Computed values

Compound & Space group & Functional & Remark & Result \\
\hline
Rb$_{2}$TeCl$_{2}$F$_{4}$ & I4/mmm, No. 139 & r2SCAN+rVV10 & - & V$_{zz}$(Rb) -6.69 ×10²¹ V/m²; electric field gradient asymmetry η at the rubidium nucleus 0.00; Rb quadrupolar coupling constant C$_{Q}$ (absolute value) 21.6 MHz; highest nuclear quadrupole resonance frequency of rubidium 10.8 MHz; V$_{zz}$(Te) -12.2 ×10²¹ V/m²; electric field gradient asymmetry η at the tellurium nucleus 0.00 \\
Ni$_{7}$SnAs$_{2}$ & I4/mmm, No. 139 & DFT-r2SCAN & - & Ni 3d partial density of states at the Fermi level per eV per Ni atom 0.56; Sn 5s partial density of states at the Fermi level per eV per Sn atom 0.049; Sn 5p partial density of states at the Fermi level per eV per Sn atom 0.29; As 4s partial density of states at the Fermi level per eV per As atom 0.029; As 4p partial density of states at the Fermi level per eV per As atom 0.32 \\
Mg$_{6}$IrIn$_{2}$ & P$\bar{6}$2m, No. 189 & DFT-r2SCAN & - & product of resistivity and electron mean free path along the least favourable axis 19.4 ×10⁻¹⁶ Ω m² \\
Cs4Au2O & C2/m & r2SCAN with spin–orbit coupling & - & valence-band spin-splitting energy 0.00 meV; coefficient α of the SOC-induced valence-band spin splitting 0.00 eV Å; spin-splitting energy ΔE (CB) 0.00 meV; coefficient α of the linear-in-k spin splitting in the conduction band 0.00 eV Å \\
Pb$_{7}$Br$_{2}$F$_{12}$ & P$\bar{6}$, No. 174 & DFT-r2SCAN & - & 6s orbital population per Pb atom (occupied states) 1.9; mean energy of the filled lead 6s states measured from the valence band edge -4.89 eV; 6p orbital population per Pb atom (occupied states) 0.7; mean energy of the filled lead 6p states measured from the valence band edge -3.34 eV; 4p orbital population per Br atom (occupied states) 5.4; mean energy of the filled bromine 4p states measured from the valence band edge -0.87 eV \\
Ca2RuP4 & Pbca & DFT-r2SCAN & - & pressure derivative of the band gap -18.2 meV/GPa; calculated V(dE_g/dV) 1.62 eV; calculated volume deformation potential of the minimum direct band gap 1.51 eV; bulk modulus B 88.9 GPa \\
Ag$_{3}$NpBr$_{8}$ & R$\bar{3}$m, No. 166 & r2SCAN+rVV10 & - & DOS(E$_{F}$) (with SOC) 0.62 per eV per atom \\
NaHIBr & Cm, No. 8 & r2SCAN+rVV10 & - & cell volume per atom 27.7 A^3/atom \\
BaCa$_{2}$F$_{7}$ & C2/m, No. 12 & r2SCAN shifted to the HSE06 gap & - & long-wavelength index of refraction 2.20; high-frequency dielectric constant ε$_{∞}$ 4.84; long-wavelength birefringence 1.324; birefringence value (Δn) at λ = 589 nm 0.202; photon energy hν at the 1 per micron onset of direct absorption 1.48 eV; calculated absorption onset energy minus bandgap 0.09 eV \\
C2H4O2N2 & P21/c & DFT-HSE06 & - & calculated lowest direct bandgap 4.82 eV; calculated band gap including spin-orbit coupling 4.82 eV \\
NbMnFeAl & F$\bar{4}$3m, No. 216 & DFT-r2SCAN & metallic, and in good metals electrons carry most of the heat & Pugh's ratio B/G 2.15; speed of sound (longitudinal) 5.94 km s⁻¹; v$_{t}$ 3.18 km s⁻¹; mean sound speed 3.55 km s⁻¹; θ$_{D}$ 434 K; minimum lattice thermal conductivity κ$_{min}$ 1.2 W/m·K \\
Ba$_{2}$Cu$_{3}$ScO$_{6}$ & P4/mmm, No. 123 & r2SCAN+U & - & average atomic basin volume of barium from Bader analysis 23.4 Å³; average atomic basin volume of copper from Bader analysis 13.5 Å³; average atomic basin volume of scandium from Bader analysis 8.7 Å³; average atomic basin volume of oxygen from Bader analysis 12.4 Å³ \\